Relaxed structures from a DFT study of ZrCl4 adsorbed on α-quartz SiO2(10-10) with 7.6 vicinal silanols per nm²

They can include metastable forms and reference structures, such as a clean host or a free molecule. Learned potentials proposed many of the starting structures, and made any amorphous part.

A slab (Cl4H20O70Si30Zr), relaxed in r2SCAN+rVV10 with the first 50 atoms held:
125
Lattice="11.1211 0 0 0.9374 11.7659 0 0 0 30" pbc="T T F"
O 2.27 1.44 5
O 9.13 3.794 5
O 4.869 6.147 5
O 11.729 8.5 5
O 7.468 10.853 5
H 1.326 1.627 5.058
H 8.186 3.98 5.058
H 3.925 6.333 5.058
H 10.785 8.686 5.058
H 6.524 11.04 5.058
H 9.507 0.821 5.15
H 5.245 3.174 5.15
H 0.985 5.527 5.15
H 7.845 7.88 5.15
H 3.584 10.234 5.15
O 10.154 1.363 5.607
O 5.894 3.716 5.607
O 1.633 6.069 5.607
O 8.493 8.422 5.607
O 4.232 10.776 5.607
Si 2.844 0.477 6.166
Si 9.704 2.83 6.166
Si 5.443 5.183 6.166
Si 1.182 7.536 6.166
Si 8.042 9.889 6.166
O 4.239 1.069 6.729
O 11.099 3.422 6.729
O 6.838 5.776 6.729
O 2.577 8.129 6.729
O 9.437 10.482 6.729
O 1.736 0.404 7.335
O 8.596 2.757 7.335
O 4.335 5.111 7.335
O 11.195 7.464 7.335
O 6.935 9.817 7.335
O 6.589 1.14 7.897
O 2.328 3.493 7.897
O 9.188 5.846 7.897
O 4.928 8.199 7.897
O 11.788 10.553 7.897
Si 5.005 1.33 8.123
Si 0.744 3.684 8.123
Si 7.604 6.037 8.123
Si 3.343 8.39 8.123
Si 10.203 10.743 8.123
Si 8.002 1.723 8.425
Si 3.741 4.076 8.425
Si 10.601 6.429 8.425
Si 6.34 8.782 8.425
Si 2.079 11.135 8.425
O 9.006 0.482 8.652
O 4.744 2.835 8.65
O 0.483 5.188 8.653
O 7.342 7.542 8.655
O 3.083 9.895 8.653
O 4.445 0.286 9.229
O 11.316 2.629 9.211
O 7.054 4.986 9.218
O 2.793 7.342 9.222
O 9.628 9.688 9.2
O 0.956 0.153 9.821
O 7.809 2.505 9.819
O 3.556 4.865 9.819
O 10.395 7.213 9.816
O 6.116 9.565 9.819
Si 0.67 1.64 10.389
Si 7.507 3.985 10.396
Si 3.228 6.337 10.406
Si 10.053 8.686 10.386
Si 5.827 11.043 10.407
O 2.039 2.216 11.041
O 8.856 4.552 11.087
O 4.56 6.92 11.123
O 11.382 9.273 11.095
O 7.186 11.604 11.076
O 6.287 3.881 11.443
O 1.988 6.209 11.429
O 8.81 8.571 11.405
O 10.599 1.564 11.464
O 4.619 10.942 11.489
O 2.624 9.31 12.246
O 9.565 11.72 12.195
O 4.36 2.302 12.324
Si 7.05 0.182 12.434
Si 2.777 2.551 12.436
O 11.181 4.634 12.362
O 6.901 7.013 12.376
Si 9.595 4.888 12.485
Si 5.314 7.232 12.518
Si 1.046 9.591 12.464
Si 10.047 0.604 12.646
Si 4.047 9.966 12.643
Si 5.809 2.946 12.678
Si 1.507 5.3 12.683
Si 8.361 7.66 12.671
O 6.835 1.717 12.872
O 2.535 4.071 12.886
O 9.395 6.44 12.863
O 5.084 8.779 12.939
O 0.892 11.143 12.866
O 2.224 1.531 13.602
O 7.462 10.962 13.622
O 9.02 3.929 13.676
O 4.776 6.225 13.683
O 11.642 8.628 13.672
H 2.698 0.067 13.827
O 10.032 1.433 14.024
H 1.359 1.668 14.016
H 9.636 2.327 14.007
O 5.913 3.796 14.044
H 8.104 4.032 13.977
O 1.61 6.156 14.042
H 1.217 7.051 14.048
O 8.504 8.534 14.019
H 10.726 8.708 13.982
H 8.107 9.431 13.992
O 3.896 10.874 14.011
H 5.479 4.673 14.05
H 3.908 6.386 14.082
H 6.977 11.349 14.373
Cl 3.549 8.374 15.821
Cl 4.931 0.224 16.087
Cl 0.961 0.132 16.286
Zr 3.877 10.658 16.329
Cl 4.122 10.38 18.633

A slab (Cl4H20O70Si30Zr), relaxed in r2SCAN+rVV10 with the first 50 atoms held:
125
Lattice="11.1211 0 0 0.9374 11.7659 0 0 0 30" pbc="T T F"
O 2.27 1.44 5
O 9.13 3.794 5
O 4.869 6.147 5
O 11.729 8.5 5
O 7.468 10.853 5
H 1.326 1.627 5.058
H 8.186 3.98 5.058
H 3.925 6.333 5.058
H 10.785 8.686 5.058
H 6.524 11.04 5.058
H 9.507 0.821 5.15
H 5.245 3.174 5.15
H 0.985 5.527 5.15
H 7.845 7.88 5.15
H 3.584 10.234 5.15
O 10.154 1.363 5.607
O 5.894 3.716 5.607
O 1.633 6.069 5.607
O 8.493 8.422 5.607
O 4.232 10.776 5.607
Si 2.844 0.477 6.166
Si 9.704 2.83 6.166
Si 5.443 5.183 6.166
Si 1.182 7.536 6.166
Si 8.042 9.889 6.166
O 4.239 1.069 6.729
O 11.099 3.422 6.729
O 6.838 5.776 6.729
O 2.577 8.129 6.729
O 9.437 10.482 6.729
O 1.736 0.404 7.335
O 8.596 2.757 7.335
O 4.335 5.111 7.335
O 11.195 7.464 7.335
O 6.935 9.817 7.335
O 6.589 1.14 7.897
O 2.328 3.493 7.897
O 9.188 5.846 7.897
O 4.928 8.199 7.897
O 11.788 10.553 7.897
Si 5.005 1.33 8.123
Si 0.744 3.684 8.123
Si 7.604 6.037 8.123
Si 3.343 8.39 8.123
Si 10.203 10.743 8.123
Si 8.002 1.723 8.425
Si 3.741 4.076 8.425
Si 10.601 6.429 8.425
Si 6.34 8.782 8.425
Si 2.079 11.135 8.425
O 4.745 2.837 8.649
O 9.004 0.483 8.656
O 0.485 5.189 8.655
O 7.342 7.541 8.651
O 3.082 9.895 8.652
O 4.473 0.29 9.243
O 11.274 2.624 9.185
O 7.063 4.996 9.239
O 2.796 7.334 9.208
O 9.631 9.689 9.204
O 0.94 0.153 9.816
O 7.783 2.506 9.821
O 3.56 4.86 9.82
O 10.39 7.208 9.817
O 6.152 9.574 9.819
Si 0.606 1.633 10.369
Si 7.502 3.983 10.413
Si 3.265 6.346 10.387
Si 10.059 8.684 10.389
Si 5.843 11.042 10.426
O 1.947 2.248 11.03
O 8.855 4.519 11.117
O 4.624 6.915 11.063
O 11.393 9.264 11.086
O 7.187 11.609 11.142
O 10.512 1.525 11.417
O 2.054 6.26 11.441
O 8.824 8.569 11.418
O 6.27 3.891 11.471
O 4.623 10.923 11.473
O 4.281 2.242 12.221
O 2.647 9.31 12.228
O 11.229 4.683 12.267
Si 2.7 2.527 12.426
O 6.924 6.997 12.378
Si 1.076 9.578 12.449
O 9.523 11.761 12.365
Si 6.998 0.193 12.53
Si 9.644 4.9 12.474
Si 5.34 7.243 12.473
Si 5.694 2.906 12.608
Si 10.058 0.602 12.671
Si 1.551 5.312 12.652
Si 8.377 7.659 12.686
Si 4.061 9.988 12.678
O 2.575 4.079 12.847
O 6.752 1.746 12.939
O 9.42 6.443 12.873
O 5.083 8.757 12.925
O 12.003 11.126 12.852
O 2.117 1.564 13.598
O 4.759 6.204 13.618
O 9.123 3.936 13.683
O 11.674 8.605 13.657
O 7.394 10.995 13.725
H 1.203 1.674 13.912
H 5.3 4.781 13.862
H 3.847 6.319 13.935
O 10.229 1.47 14.021
H 9.796 2.348 14.047
O 5.562 3.806 13.998
O 1.656 6.15 14.029
H 1.247 7.04 14.029
O 8.506 8.535 14.032
H 10.767 8.706 13.984
H 3.654 11.718 14.029
H 8.063 9.407 14.053
O 3.974 10.798 14.055
H 8.7 4.397 14.435
H 6.775 11.384 14.364
Cl 4.812 1.327 15.585
Cl 7.356 5.388 15.778
Zr 6.18 3.264 16.067
Cl 8.095 2.05 16.599
Cl 5.001 3.935 17.948

A slab (Cl4H20O70Si30Zr), relaxed in r2SCAN+rVV10 with the first 50 atoms held:
125
Lattice="11.1211 0 0 0.9374 11.7659 0 0 0 30" pbc="T T F"
O 2.27 1.44 5
O 9.13 3.794 5
O 4.869 6.147 5
O 11.729 8.5 5
O 7.468 10.853 5
H 1.326 1.627 5.058
H 8.186 3.98 5.058
H 3.925 6.333 5.058
H 10.785 8.686 5.058
H 6.524 11.04 5.058
H 9.507 0.821 5.15
H 5.245 3.174 5.15
H 0.985 5.527 5.15
H 7.845 7.88 5.15
H 3.584 10.234 5.15
O 10.154 1.363 5.607
O 5.894 3.716 5.607
O 1.633 6.069 5.607
O 8.493 8.422 5.607
O 4.232 10.776 5.607
Si 2.844 0.477 6.166
Si 9.704 2.83 6.166
Si 5.443 5.183 6.166
Si 1.182 7.536 6.166
Si 8.042 9.889 6.166
O 4.239 1.069 6.729
O 11.099 3.422 6.729
O 6.838 5.776 6.729
O 2.577 8.129 6.729
O 9.437 10.482 6.729
O 1.736 0.404 7.335
O 8.596 2.757 7.335
O 4.335 5.111 7.335
O 11.195 7.464 7.335
O 6.935 9.817 7.335
O 6.589 1.14 7.897
O 2.328 3.493 7.897
O 9.188 5.846 7.897
O 4.928 8.199 7.897
O 11.788 10.553 7.897
Si 5.005 1.33 8.123
Si 0.744 3.684 8.123
Si 7.604 6.037 8.123
Si 3.343 8.39 8.123
Si 10.203 10.743 8.123
Si 8.002 1.723 8.425
Si 3.741 4.076 8.425
Si 10.601 6.429 8.425
Si 6.34 8.782 8.425
Si 2.079 11.135 8.425
O 9.004 0.482 8.653
O 4.743 2.835 8.652
O 0.484 5.189 8.651
O 7.344 7.542 8.653
O 3.082 9.895 8.652
O 4.453 0.282 9.219
O 11.308 2.637 9.218
O 7.035 4.987 9.209
O 2.792 7.343 9.222
O 9.641 9.694 9.216
O 0.942 0.157 9.817
O 7.804 2.511 9.817
O 3.544 4.861 9.818
O 10.404 7.214 9.817
O 6.142 9.566 9.818
Si 0.599 1.625 10.402
Si 7.463 3.982 10.394
Si 3.208 6.33 10.405
Si 10.068 8.684 10.398
Si 5.808 11.036 10.402
O 1.917 2.2 11.148
O 8.792 4.582 11.104
O 4.531 6.899 11.146
O 11.398 9.268 11.113
O 7.135 11.603 11.138
O 10.456 1.503 11.399
O 6.217 3.857 11.41
O 1.948 6.207 11.406
O 8.824 8.551 11.418
O 4.552 10.919 11.406
O 4.274 2.299 12.371
O 11.136 4.644 12.367
O 6.885 7.002 12.389
O 2.626 9.352 12.364
O 9.479 11.703 12.393
Si 6.954 0.189 12.52
Si 2.688 2.55 12.523
Si 9.549 4.895 12.494
Si 5.298 7.253 12.523
Si 1.041 9.613 12.493
Si 9.995 0.609 12.671
Si 5.728 2.961 12.671
Si 1.464 5.317 12.672
Si 8.34 7.664 12.687
Si 4.074 10.023 12.669
O 6.759 1.742 12.893
O 2.5 4.103 12.903
O 9.366 6.439 12.922
O 5.112 8.809 12.893
O 11.977 11.164 12.877
O 2.141 1.596 13.733
O 8.976 3.91 13.665
O 4.745 6.304 13.734
O 11.604 8.654 13.692
O 7.336 11 13.726
H 2.823 0.023 14.018
O 10.131 1.49 14.017
H 1.213 1.669 14.007
H 9.699 2.369 14.023
O 5.843 3.841 14.018
H 8.06 4.019 13.97
H 5.426 4.727 14.025
O 1.572 6.212 14.012
H 3.814 6.37 13.998
H 1.159 7.101 13.999
O 8.465 8.558 14.026
H 10.688 8.745 13.998
H 8.034 9.437 14.026
O 4.189 10.908 14.014
H 6.405 11.068 13.992
Cl 7.708 5.764 16.151
Cl 11.138 3.983 16.253
Cl 10.897 7.76 16.768
Zr 9.838 5.718 17.098
Cl 9.601 5.39 19.381
